First-principles data

Compound & Space group & Case & Functional & Median MFP of heat-carrying phonons [nm] & Median speed of heat-carrying phonons [km s⁻¹] & Median τph (heat carriers) [ps] \\
\hline
weberite-type Sm3TaO7 & C2221, orthorhombic & T = 600 K & r²SCAN & 16 & 2.8 & 6.4 \\
BaAl2SnS6 & C2/c, monoclinic & T = 600 K & r2SCAN+rVV10 & 20 & 2.5 & 7.4 \\
KPrSiSe4 & P21 & at 300 K & r2SCAN+rVV10 & 14 & 1.6 & 7.4 \\
YInTeO6 & P-31c, trigonal & T = 600 K & r²SCAN & 27 & 3.0 & 6.8 \\
double perovskite Sr2DyRuO6 & - & T = 300 K & r²SCAN & 25 & 2.8 & 8.1 \\
BaZrTeO6 & P-31c, trigonal & T = 300 K & r²SCAN & 18 & 2.4 & 8.1 \\
Cs4Mg3H10 & Cmce, orthorhombic & T = 300 K & r²SCAN & 42 & 1.8 & 28 \\
La2MgTiO6 & P21/c & at 600 K & r²SCAN & 27 & 3.3 & 6.8 \\
TbPS & Pnma & at 300 K & r²SCAN & 34 & 2.5 & 13 \\
SrMg2As2 & P-3m1, trigonal & T = 300 K & r2SCAN+rVV10 & 40 & 2.6 & 16 \\
BaGa2SiSe6 & P1, triclinic & T = 300 K & r2SCAN+rVV10 & 17 & 1.9 & 8.2 \\
HfGeS4 & Cmc21 & at 300 K & r2SCAN+rVV10 & 59 & 2.3 & 24 \\